Computed values

According to HSE12s, TaTi7N4 in P3m1, no. 156 has a calculated band gap E_g of 0.0 eV. According to AM05, antiperovskite Sr3GeO in Pnma, no. 62 has a calculated band gap E_g of 0.4 eV. At the HSE12s+SOC level, Y2Pt2In in P4/mbm, no. 127 (+3% biaxial strain in the (001) plane) shows a calculated band gap E_g of 0.0 eV. According to r²SCAN, UNi2P2 in I4/mmm, no. 139 has a calculated band gap E_g of 0.0 eV.